Compound; Symmetry; Case; Method; Remark; Result; expt.
SiSSe; No. 156; -; LDA; -; formation energy from the elements -0.60 eV/atom; -
B20 RuGe; No. 198; -3% uniaxial strain along [110]; PET-MAD-S 1.6 (machine-learned potential); -; "strain energy per atom 7.050 meV atom⁻¹; σ (uniaxial, tension positive) -5.409 GPa"; -
B2AsSb; No. 115; -; PBEsol; -; formation energy from the elements 0.22 eV/atom; -
Li2TaPO6; No. 83; -; GW (G₀W₀@PBE); -; computed Eg (direct) 4.529 eV; -
Ca3PbS; Pm-3m; at 1 GPa; PET-OMAD-S (machine-learned potential); -; bulk modulus B0 40 GPa; -
Zn2SeTe; No. 160; -; r2SCAN; -; computed Eg (direct) 1.038 eV; ZnSe0.5Te0.5 (alloy, F-43m): band gap = 2.3 eV
Mg4Ni6O13; No. 42; -; PBE+U; -; magnetic moment per atom 0.00 μB/atom; -
MnFe4Co3; Cmm2; +1.5% biaxial strain in the (001) plane; MACE-MPA-0 (machine-learned potential); -; "strain energy per atom 5.059 meV atom⁻¹; mean in-plane stress σ∥ (positive = tensile) 4.539 GPa"; -
Ru2GeSi; No. 31; -1% biaxial strain in the (001) plane; PBEsol; -; "unit-cell edge length a 2.945 Å; b lattice parameter 5.802 Å; cell length c 6.425 Å; calculated density 9.162 g/cm^3; average nearest-neighbour interatomic distance 2.443 Å; minimum first-shell distance around Ru 2.424 Å"; -
MoCo3GeSi3; No. 146; -; LDA; -; average volume per atom 11.8 Å3/atom; -
Hf2ZrSSe5; No. 156; +0.8% biaxial strain in the (0001) plane; PBE+D3(BJ); -; "unit-cell edge length a 3.739 Å; cell length c 17.99 Å; calculated density 6.673 g/cm^3; average nearest-neighbour interatomic distance 2.652 Å; minimum first-shell distance around S 2.562 Å; maximum first-shell S–neighbour separation r_max 2.562 Å"; -
Ge2BiSb3Te8; No. 160; +0.75% biaxial strain in the (0001) plane; optB88-vdW; -; average volume per atom 33.7 Å3/atom; -
MoW2N3; I4/mmm; at 2 GPa; PBE; -; near-Fermi-level density of states (DOS, window half-width ≈ 0.2 eV) 0.310 states/eV per atom; -
KScHf2O6; I-42m; -; r2SCAN; doubtful; conduction-band effective mass 4.68 mₑ; -
Ba2CrFeO5; Cc; -; PBE+U; -; magnetic moment per atom 0.00 μB/atom; -
CdTe; No. 181; -; PBEsol; -; bulk modulus B0 47 GPa; CdTe (zincblende, F-43m): bulk modulus = 42 GPa
Sc2PbHfO6; No. 148; at 3 GPa; PBE; -; average volume per atom 14.1 Å3/atom; -
ZrTa2C3; No. 12; -; PET-MAD-S 1.6 (machine-learned potential); -; average volume per atom 11.7 Å3/atom; -
GeZrO3; No. 38; -; SevenNet-l3i5 (machine-learned potential); without LO-TO splitting; highest optical phonon frequency at Γ 578 1/cm; -
NbPtS4; No. 10; -; PET-OMat-S (machine-learned potential); doubtful: it includes the strain energy of another functional's geometry; formation energy from the elements -0.52 eV/atom; -
Ge2Ga2Te5; No. 160; -; LDA; -; formation energy from the elements -0.15 eV/atom; -
CuMnSb; No. 119; +2% biaxial strain in the (100) plane; r2SCAN; -; largest single-site spin moment (m_max) 4.229 μB; unstrained CuMnSb (cubic, F-43m): ordered moment = 3.9 μB (for Mn, 4.2 K)
Ca2BiTaO6; No. 123; -; vdW-DF2; doubtful: it includes the strain energy of another functional's geometry; formation energy from the elements -2.50 eV/atom; -
TaSi4C3Ge2; No. 156; -; GFN1-xTB (tight binding); -; near-Fermi-level density of states (DOS, window half-width ≈ 0.2 eV) 0.415 states/eV per atom; -
AuSbBiBr; No. 156; at 2 GPa; PBE+D3(BJ); -; near-Fermi-level density of states (DOS, window half-width ≈ 0.4 eV) 0.492 states/eV per atom; -
Rh3Pb2Te2; R-3m; -; MACE-MPA-0 (machine-learned potential); -; "C44 33.45 GPa; Poisson's ratio (Hill) 0.290; vL (polycrystal) 3.193 km/s; vt (polycrystal) 1.737 km/s; ΘD (elastic) 204.4 K"; -
WO3; P-421m; -; HSE06@PBE; -; computed bandgap 2.76 eV; WO3 (P21/c): band gap = 2.75 eV
ZnCdBi4O12; No. 6; -1.6% biaxial strain in the (100) plane; RPBE; doubtful: the gap is so narrow that the bands may be crossed or inverted; computed bandgap 0.08 eV; -
TaAs; I41md; -1.5% biaxial strain in the (110) plane; PBEsol; -; "strain energy per atom 10.91 meV atom⁻¹; mean in-plane stress σ∥ (positive = tensile) -7.060 GPa"; -
CsCl-type NiTi; -; -; PBEsol; -; "calculated density 6.764 g/cm^3; average nearest-neighbour interatomic distance 2.571 Å; unit-cell edge length a 2.969 Å; ⟨dNN⟩ (Ni site, 8-fold coordination) 2.571 Å"; density = 6.5 g/cm³ (β), a = 3.01 Å (CsCl type)
ScAlO3 perovskite; Pnma; -2.4% biaxial strain in the (001) plane; revPBE; -; computed Eg (direct) 4.733 eV; -
SbVN2Cl2; -; nanosheet, -0.8% biaxial strain in its plane; PBE; -; near-Fermi-level density of states (DOS, window half-width ≈ 0.2 eV) 0.393 states/eV per atom; -